{"formula": "PbSb2Te4", "sg": "P-3m1, trigonal", "xc": "r2SCAN+rVV10", "net magnetic moment μ [μ_B/atom]": 0.00}
{"formula": "BeCaC", "sg": "Pnma, orthorhombic", "xc": "r2SCAN+rVV10", "net magnetic moment μ [μ_B/atom]": 0.00}
{"formula": "ZnCaSb2", "sg": "P4/nmm, tetragonal", "xc": "PBEsol", "net magnetic moment μ [μ_B/atom]": 0.00}
{"formula": "CaYbN", "sg": "P3m1", "xc": "r2SCAN+rVV10", "remark": "the magnetic order is undecided", "net magnetic moment μ [μ_B/atom]": 0.00}
{"formula": "AlI2O6F", "sg": "P4bm, tetragonal", "xc": "r2SCAN", "net magnetic moment μ [μ_B/atom]": 0.00}
{"formula": "elpasolite ScNaRb2F6", "xc": "r2SCAN+rVV10", "net magnetic moment μ [μ_B/atom]": 0.00}
{"formula": "HgKBr", "sg": "P4/nmm, tetragonal", "xc": "HSE06", "net magnetic moment μ [μ_B/atom]": 0.00}
{"formula": "TlSbTe2", "sg": "P63/mmc, hexagonal", "xc": "r2SCAN", "net magnetic moment μ [μ_B/atom]": 0.00}
{"formula": "LiLuTe2", "sg": "P3m1", "xc": "r2SCAN+rVV10", "net magnetic moment μ [μ_B/atom]": 0.00}
{"formula": "CaPdAl", "sg": "Pbcm", "xc": "r2SCAN", "net magnetic moment μ [μ_B/atom]": 0.00}
{"formula": "Li2PO2N", "sg": "Cmc21", "xc": "r2SCAN", "net magnetic moment μ [μ_B/atom]": 0.00}
{"formula": "Ba3B2S6", "sg": "R-3c, rhombohedral", "xc": "r2SCAN+rVV10", "net magnetic moment μ [μ_B/atom]": 0.00}
{"formula": "YSiB", "sg": "Imma, orthorhombic", "xc": "r2SCAN", "net magnetic moment μ [μ_B/atom]": 0.00}
{"formula": "MgB8O6", "sg": "R-3m, rhombohedral", "xc": "r2SCAN", "net magnetic moment μ [μ_B/atom]": 0.00}
{"formula": "Na3BF6", "sg": "Fm-3m, cubic", "xc": "r2SCAN+rVV10", "net magnetic moment μ [μ_B/atom]": 0.00}
{"formula": "Sn5AgAs3P", "sg": "R3m, rhombohedral", "xc": "r2SCAN+rVV10", "net magnetic moment μ [μ_B/atom]": 0.00}